DFT results

At the r2SCAN+rVV10 level, C6H8Cl2O4Pb2(001) in P2_1/c, no. 14 (terminated by Cl (out of HOCl), with PbH (out of PbHCO), half a layer of H, HCl (out of HOCl), O (out of HOCl), half a layer of H, CO (out of PbHCO), C, C, C, C, PbHCO, 2 H, HOCl, HO (out of HOCl) and 2 H beneath, from the bulk band edges) shows a valence band maximum below the vacuum level of 7.4 eV.

At the r2SCAN+rVV10 level, a (10-10)-oriented surface of potassium cobalt sulfide (K6CoS4) in P6_3mc, no. 186 (K-terminated, with 2 K beneath, from the bulk band edges) shows an E_vac − E_CBM of 0.6 eV.

According to r2SCAN, a neutral Te vacancy in scandium telluride (Sc7Te) in Cmcm, no. 63 (μ_Te at the Te-rich limit) has a formation energy before relaxation of 4.02 eV and a total magnetic moment change ΔM of 3.9 μB.

According to r2SCAN with HSE06 band edges, Cr on C's site in Si2(CN2)N2 in Aea2 has a transition level ε(2+/1+) measured from the VBM of 0.57 eV, a transition level ε(2+/1+) measured down from the CBM of 5.20 eV, a transition level ε(1+/0) measured from the VBM of 1.99 eV, a transition level ε(1+/0) measured down from the CBM of 3.78 eV, a transition level ε(0/1−) measured from the VBM of 3.66 eV and a transition level ε(0/1−) measured down from the CBM of 2.11 eV.

At the HSE06 level, a (110)-oriented surface of manganese tin sulfide (Mn2SnS4) in Cmmm, no. 65 (terminated by half a layer of Mn, with 2 S beneath, from the bulk band edges) shows an E_vac − E_CBM of 3.6 eV.

According to r2SCAN, barium manganese arsenide(101) in I4/mmm, no. 139 (terminated by half a layer of Ba, with Mn beneath) has a scalar surface stress ½ Tr f (positive if tensile) of -0.3 N/m.

At the r2SCAN+rVV10 level, tin telluride (Sn3Te4) in R-3m, no. 166 shows a layer strain upon isolation from the bulk of 0.0 %, an interlayer distance in the bulk crystal of 14.18 Å and a shortest interlayer contact of 3.97 Å.

At the r2SCAN with HSE06 band edges level, Mg-site Li in magnesium aluminate spinel (remark: further charges may be stable) shows a N_unpaired (q = 0) of 1 and a N_unpaired (q = -1) of 0.00.

At the r2SCAN with HSE06 band edges level, a H interstitial in Y3O4Br in Cmcm, no. 63 (Δμ at the growth limit of lowest defect ΔH_f) (remark: further charges may be stable) shows a ΔH_f (E_F = E_VBM + E_g/2) of 0.56 eV.

According to r2SCAN with HSE06 band edges, a H interstitial in strontium niobium oxide (SrNb2O4) in Pbcm, no. 57 has a transition level ε(1+/1−) measured from the VBM of 0.30 eV and a transition level ε(1+/1−) measured down from the CBM of 1.60 eV.

According to r2SCAN with HSE06 band edges, a S vacancy in sodium metathioborate in R-3c, no. 167 (Wyck. 18e, frac. coords 0.24 0 0.25, defect's lowest-energy growth limit) (remark: further charges may be stable) has a formation energy E_f of the defect with charge +2 for a Fermi level at the top of the valence band of 0.89 eV, a formation energy E_f of the defect with charge +1 for a Fermi level at the top of the valence band of 1.17 eV, a formation energy E_f of the defect with charge 0 for a Fermi level at the top of the valence band of 3.03 eV and a formation energy E_f of the defect with charge -1 for a Fermi level at the top of the valence band of 6.36 eV.

At the r2SCAN level, a (001)-oriented surface of TiNbSn intermetallic in Cmcm, no. 63 (TiNbSn-terminated, with TiNbSn beneath) shows a surface energy per unit area of 1.8 J m⁻².